Calculated properties

1. SiO2/Si(001), Si atom (bonded to 1 S at 2.05 Å and 3 Si at 2.30 to 2.41 Å; bonded to the added S; 0.7 Å into the Si from the interface) at a Si dangling bond (backed by three Si, a model of the Pb1 centre) with added S (charge -1; at the interface) in a stack: PBEsol ΔSCF on HSE06 geometries (remark: atoms' shifts narrowly missed their lab check; one small model of the interface; the frozen core made Si's shifts 12% too large in test molecules) Si 2p binding energy minus its mean over interior atoms of the silicon without the defect -0.41 eV, initial-state (IS) core-level shift ΔEIS of Si 2p, with the mean binding energy inside the defect-free silicon taken as zero -0.66 eV, final-state contribution to the Si 2p core-level shift relative to the mean line inside defect-free Si 0.25 eV
2. (11-20) 4H-SiC with a nitrided SiO2 dielectric, Si atom (bonded to 1 H at 1.43 Å and 3 O at 1.61 to 1.63 Å; bonded to the added H; 1.5 Å into the amorphous SiO2 from the interface) at interstitial H (charge -1; 2.4 Å into the amorphous SiO2 from the interface) in a stack: HSE06 ΔSCF (remark: atoms' shifts narrowly missed their lab check; one small model of the interface; the frozen core made Si's shifts 12% too large in test molecules; includes this model's interface dipole) Si 2p binding energy minus its average over interior sites of the 4H-SiC without the defect 1.33 eV